Calculated properties

## α-TiNI
r2SCAN+D4 results
crystal density: 4.96 g/cm3

## LaBN2 (R-3c, rhombohedral)
r2SCANh results
formation energy from the elements: -1.57 eV atom⁻¹

## aluminum chromium sulfide (Al2Cr2S5) (P1, triclinic)
r²SCAN results
volume per atom: 19.8 Å^3/atom

## Sc2BeGeSi (Cmmm, orthorhombic)
r²SCAN results
shear modulus G: 71 GPa
Young's modulus: 173 GPa